(110) HgSn2S3 surface (I4/mmm), 11.5-Å-thick slab / LDA / electron affinity: 4.23 eV
(010) ordered Mg0.2Cd0.4Hg0.4Te surface (Imm2), 4.6-Å-thick slab / r²SCAN / electron affinity: 3.65 eV
LaAuS2 (C2/m), (010) surface, 9.2 Å film / GGA-PBEsol / electron affinity: 3.73 eV
(100) CdBa2P2 surface (Cmc21), 6.7-Å-thick slab / optPBE-vdW / electron affinity: 2.92 eV
(010) Pb4SrSe5 surface (Immm), 9.2-Å-thick slab / HSEsol / electron affinity: 3.31 eV
CdPSe2S (C2/m), sheet, 1 layer / LDA+SOC / electron affinity: 4.50 eV
C3NH5Br, freestanding sheet / PBEsol+D3 / electron affinity: 3.14 eV
(010) AlInTe3 surface (P21/c), 12.2-Å-thick slab / r²SCAN / electron affinity: 4.60 eV
(001) wolframite-type nickel molybdate surface, 9.7-Å-thick slab / LDA (remark: not the ground state) / electron affinity: 6.62 eV
KLi2SbSe4 (I-42m), (100) surface, 7.0 Å film / mBEEF / electron affinity: 3.98 eV
AgLaCs2I6, (10-10)-oriented film, approximately 7 Å thick, with Br on the outermost I sites / HSE / electron affinity: 2.01 eV
(010) ordered GaP0.2As0.6Sb0.2 surface (Imm2), 8.1-Å-thick slab / HSE / electron affinity: 3.76 eV